Computed values

- NaKSeS (P3m1, trigonal): SCAN volume 28.6 Å³/atom